DFT results

Calculations on PZT 50/50 (Pb2ZrTiO6) (space group P4/mmm) with MACE-MPA-0 (machine-learned potential) yield a lowest zone-center optical phonon frequency (negative if imaginary) of -214.5 cm-1.

With GGA-PBEsol, we obtain for GeSiN2O (space group P21) (+2% uniaxial strain along [010], other dimensions held) (remark: doubtful) a largest O–ligand distance in the first coordination shell of 1.780 Å.

With rev-vdW-DF2, we obtain for Sn2Mo2SSe7 (space group P3m1) a lattice constant a of 3.471 Å, a unit-cell parameter c of 26.01 Å, a D_calc of 6.207 g/cm³, an average nearest-neighbor distance of 2.643 Å, a shortest center-to-vertex distance in the Mo coordination polyhedron of 2.477 Å and a largest Mo–ligand distance in the first coordination shell of 2.590 Å.

With PBE+D3(BJ), we obtain for MgSnO2 (space group Imma) a lattice constant a of 5.531 Å, a unit-cell parameter b of 5.578 Å, a unit-cell parameter c of 8.482 Å, a D_calc of 4.442 g/cm³, an average nearest-neighbor distance of 2.057 Å and a shortest center-to-vertex distance in the Mg coordination polyhedron of 2.002 Å.

With rev-vdW-DF2, we obtain for ZrPtS4 (space group P2/m) a computed band gap of 0.58 eV.

With MACE-MPA-0 (machine-learned potential), we obtain for SrCaNi5Zn5 (space group Cmm2) (-3% uniaxial strain along [100]) a V/N of 15.8 Å³/atom.

With rSCAN, we obtain for bismuth oxytelluride (Bi2O2Te) (space group I4/mmm) (remark: doubtful: it includes the strain energy of another functional's geometry) a ΔH_f of -0.95 eV atom⁻¹.

Calculations on HfTaC2 (space group P4/mmm) with WC yield a V/N of 11.6 Å³/atom.